Calculated properties

famatinite Cu3SbS4 (I-42m), Ga substituting for Sb, 1 in every 4 substituted by PET-OMat-S (machine-learned potential) → substitution energy -1.43 eV
Zr3IrN (Cmcm), Sn substituting for Zr (15-fold site), 1 in 18 by DFT (r2SCAN) → substitution energy 1.78 eV
hexagonal Mn3Fe2Ge3 (P63/mcm), Os substituting for Fe, 1 in every 8 substituted by hybrid DFT (HSE06) → substitution energy -0.07 eV
hexagonal SrNi2Zn3 (P6/mmm), Pd substituting for Ni, 1 in every 12 substituted by DFT-PBEsol → substitution energy -0.79 eV
ZrTiTa2Si8 (C2), Nb substituting for Ta, 1 in 6 by hybrid DFT (HSE06) → substitution energy -0.44 eV
hexagonal Mg9Si5 (P63/m), Ca substituting for Mg (4-fold site), 1 in every 18 substituted by DFT-PBEsol → substitution energy -0.57 eV
orthorhombic MgScTaO5 (Amm2), N substituting for O (site 2 of 6), 1 in every 30 substituted by DFT-PBEsol → substitution energy 5.23 eV
MgCeNi4 (F-43m), Ca substituting for Mg, 1 in 8 by DFT (r2SCAN) (remark: doubtful: it includes the strain energy of another functional's geometry) → substitution energy 0.71 eV
Y4GaTeSe2 (P2/m), Sn substituting for Ga, 1 in 4 by rMS-RPBEl (remark: doubtful: it includes the strain energy of another functional's geometry) → substitution energy -0.29 eV
orthorhombic Ag2ZnAlF7 (Imma), Cd substituting for Ag (8-fold site), 1 in every 8 substituted by DFT (r2SCAN) → substitution energy -0.40 eV
chalcopyrite AgInS2, Ga substituting for In, 1 in every 10 substituted by MS2 (remark: doubtful: it includes the strain energy of another functional's geometry) → substitution energy -0.32 eV
tetragonal Zr2CuS4 (I41/amd), Au substituting for Cu, 1 in every 4 substituted by DFT-PBEsol → substitution energy 1.03 eV